Computed values

crystal	system	method	remark	result
gaseous AlMe2(SMe)⁺	doublet, cation of: (methanethiolato)dimethylaluminium	ωB97X-D3(BJ)	-	Al-C distance (center to ligand) 1.915 Å; Al-S distance 2.400 Å; C-Al-C angle 144 degrees; smallest C-Al-S angle 108 degrees; largest C-Al-S angle 109 degrees
gaseous [AlMe2(OH)]2	-	PBE0-D3(BJ)	-	Al-C distance (centre to ligand) 1.954 Å; Al-O distance (centre to ligand) 1.864 Å; intrinsic atomic orbital charge on the central Al 1.25 e; Bader charge on the central Al 2.41 e; distance between the two central atoms 2.822 Å
gaseous AlEt3⁻	doublet, anion of: triethylaluminium	ωB97X-D3(BJ)	the ion is at best metastable	Al-C distance (center to ligand) 2.019 Å; C-Al-C angle 110 degrees
transition state of the gas-phase ligand exchange Mo(CH2CHCH2)Cp(CO)2 + AlCl3 → MoCpCl(CO)2 + Al(CH2CHCH2)Cl2	singlet PES, step 1/2	ωB97X-D3(BJ)	-	Al-C distance (bond that the reaction forms) 2.00 Å; Al-C Mayer bond order (bond that the reaction forms) 0.86
gaseous AlMe2Cl(PMe3)	-	PBE0-D3(BJ)	-	Al-C distance (centre to ligand) 1.964 Å; Al-Cl distance (centre to ligand) 2.180 Å; Al-P distance (centre to ligand) 2.462 Å; intrinsic atomic orbital charge on the central Al 0.89 e; Bader charge on the central Al 2.33 e
the reactant complex of the gas-phase ligand exchange Al(CH3)2Cl + AlH3 → AlH(CH3)Cl + AlH2(CH3)	singlet	ωB97X-D3(BJ)	-	Al-C distance (bond that the reaction breaks) 1.94 Å; Al-C Mayer bond order (bond that the reaction breaks) 1.12; Al-H distance (bond that the reaction breaks) 1.70 Å; Al-H Mayer bond order (bond that the reaction breaks) 0.49; Al-H distance (bond that the reaction forms) 1.74 Å; Al-H Mayer bond order (bond that the reaction forms) 0.44
gaseous AlMe2(OH)	name: hydroxodimethylaluminium	ωB97X-D3(BJ)	-	Al-C distance (center to ligand) 1.946 Å; Al-O distance 1.709 Å; C-Al-C angle 124 degrees; smallest C-Al-O angle 116 degrees; largest C-Al-O angle 120 degrees
transition state for the gas-phase silylation reaction Al(C₂H₅)₃ + Si₂H₆ → Al(C₂H₅)₂(SiH₃) + SiH₃CH₂CH₃	singlet pathway	ωB97X-D3(BJ)	-	Al-C distance (breaking bond) 2.13 Å; Al-C Mayer bond order (breaking bond) 0.51; Si-Si distance (breaking bond) 2.61 Å; Si-Si Mayer bond order (breaking bond) 0.56; Al-Si distance (forming bond) 2.51 Å; Al-Si Mayer bond order (forming bond) 0.48